We ran ωB97M-V//ωB97X-D3(BJ) on the formation of Mo(BCl2O)Cl4 from MoOCl3 and BCl3 via gas-phase addition (remark: not checked against measurements) and found that its Δ_rH(298 K) is -23.4 kJ/mol, its Gibbs free energy change for the reaction at 100 °C and 1 bar is 44.2 kJ/mol, its Gibbs free energy change for the reaction at 200 °C and 1 bar is 63.2 kJ/mol, its Gibbs free energy change for the reaction at 300 °C and 1 bar is 82.2 kJ/mol and its Gibbs free energy change for the reaction at 400 °C and 1 bar is 101.1 kJ/mol.
We ran PW6B95-D3(BJ)//ωB97X-D3(BJ) on the gas-phase ligand-exchange reaction WH3(O)F + BH3 → WH4(O) + BH2F (remark: not checked against measurements) and found that its Δ_rH(298 K) is 44.6 kJ/mol.